DFT results

An O atom (bonded to 1 Ga and 2 Zn; to 2 Ga and 2 Zn without the defect; 2.67 Å from the defect) at an O vacancy (charge +2; the missing O was bonded to 1 In, 2 Ga and 1 Zn; nearest metals In at 2.3 Å, Zn at 2.3 Å, Ga at 2.4 Å, Ga at 2.7 Å and Ga at 2.9 Å) in non-crystalline InGaZnO4 was studied in r2SCAN (remark: not checked against measurements; a learned potential made the glass; includes a lasting rearrangement of the glass; without the cell's charged background, about 0.2 eV higher per unit of positive charge; with the core hole its sign may differ), where its initial-state O 1s core-level shift (CLS) from the mean O binding energy in the defect-free film equals -0.18 eV and its initial-state chemical shift of the O 1s XPS binding energy from the same atom's defect-free value equals -0.25 eV. A C atom (bonded to 2 H, C and Ge; one of 4 alike) of gaseous tetraethylgermane (GeEt4) (one molecule in free space) was studied in PBEsol ΔSCF on r2SCAN+rVV10 geometries, where its C 1s CEBE (vs. vacuum, calibrated to one measured line) equals 289.73 eV and its EB(C 1s) − EB(C 1s of C bonded to 4 H in gas-phase CH4) equals -1.11 eV. Within rev-vdW-DF2, lone hafnium adatom on suspended monolayer 1H-TaS2 with a tantalum monovacancy (as adsorbed, periodic sheet model with 47 atoms) is found to have an adatom-side work function of 5.06 eV. Within HSE06 on r2SCAN geometries, an H atom (of a hydroxyl; nearest O at 1.003 and 1.64 Å; its O has In at 2.11 Å (which has 6 O), Zn at 2.17 Å (5 O), In at 2.27 Å (6 O)) at interstitial H (charge -1; as a hydroxyl; nearest metals In at 2.6 Å, In at 2.8 Å, Zn at 2.8 Å, In at 2.9 Å and Zn at 3.0 Å) in amorphous multicomponent oxide with In, Ga and Zn cations in a mole ratio of 4:2:3 (remark: such values missed their lab check, which had only other elements; a learned potential made the glass; it may ionize in a larger cell; metals trap two of the electrons, and in HSE06 such forms are almost never as stable as charge +1) is found to have a ²H QCC (C_Q) of 0.189 MHz and an EFG asymmetry parameter η of 0.04. the isolated neutral Rb–Sn diatomic system (lowest-energy state found, zero impact parameter, as a function of c.m. collision energy) was studied in scalar-relativistic CCSD(T) (remark: not checked against measurements), where its turning-point distance for a collision energy of 1000 eV equals 0.688 Å and its turning-point distance for a collision energy of 3000 eV equals 0.4827 Å. Within B2GP-PLYP-D3(BJ)//ωB97X-D3(BJ), SiCl2(OH)2 → SiCl(OH)2 + Cl (gas phase) (remark: not checked against measurements) is found to have a ΔE_diss(0 K) of 4.85 eV. Within rev-vdW-DF2, one germanium atom incorporated on the aluminum sublattice of CoAl at 4.1 Å below the Al/Co-terminated (110) face is found to have a height of the germanium atom over the uppermost atoms of the pristine surface of -4.12 Å, an off-site displacement of Ge of 0.00 Å, a shortest Ge–Co distance of 2.40 Å, a shortest Ge–Al distance of 2.87 Å, a Bader charge of the germanium atom of -0.03 e and a largest atomic displacement in the host lattice of 0.04 Å. Within PBEsol, the band of the O-H stretch of weakly hydrogen-bonded OH bonded to two Al (mixed with the O-H stretch of hydrogen-bonded OH bonded to two Al; one mode per cell) at the reacting site before the step O-H* + O-MoF5* → (O)2MoF4* + HF (earlier: MoF6 binds at O-H and loses F as HF) on hydroxylated α-Al2O3(0001) (15.3 bridging OH/nm²) (1.4 nm² supercell) is found to have an average length of the stretching bonds of 0.973 Å. a-C:H (36% H) containing one added Mo atom (EF at midgap) was studied in r2SCAN+rVV10 on r2SCAN geometries (remark: not checked against measurements; the glass is a bond-switching model; no lower charge was tried; an electronic state is unsure), where its most stable charge state equals 0.00 e. Within r2SCAN-D4/SMD//B3LYP-D4, oxidative attack by aqueous H2O2 on the Ge–H bond of the Ge model cluster Ge(GeH3)3-H (3 additional explicit water molecules, 1 M etchant, single-step oxidation) (remark: this method missed its lab check; B3LYP-D4 and ωB97M-V disagree, so the saddle may be misplaced; ωB97M-V's barriers for Ge and SiGe are far above those from measured etch rates) is found to have a ΔG‡(25 °C, largest rise from reactants or any earlier minimum) of 79.2 kJ mol⁻¹ and a decadic logarithm of the Eyring–Polanyi rate per bond in s⁻¹ at 25 °C with etchant at 1 mol dm⁻³ of -1.1. The reaction HfCp(NMe2)3 → C11H22HfN3* + H* (by C-H scission; HfCp(NMe2)3 = (cyclopentadienyl)tris(dimethylamido)hafnium) at a full inhibitor layer of 3-hexyne (bound by hexyne → C6H9* + ½ H2; 2.7 per nm²) on bare Cu(111) (1.48 nm² cell) was studied in r2SCAN+rVV10 (remark: not checked against measurements; an unconfirmed saddle; the inhibitors move aside, over an unknown barrier), where its energy of the transition state with respect to the separated reactants equals 0.87 eV, its activation energy Ea referenced to the adsorbed state equals 1.72 eV and its change in transition-state energy on inhibition, inhibited minus uninhibited, most favourable site on each surface equals 1.52 eV. Within RPBE, a missing Ni atom next to a Ga-for-Ni substitution in MnP-type NiSi (in the lowest-lying minimum on its diffusion path) (remark: a rival form or path lies close; not checked against measurements) is found to have a lowest principal value of the force dipole tensor (positive when it dilates the crystal) of 0.1 eV, a second-largest principal component of the elastic dipole tensor (positive if the defect expands the lattice) of 2.2 eV and a largest principal value of the elastic dipole tensor (positive for lattice expansion) of 5.8 eV.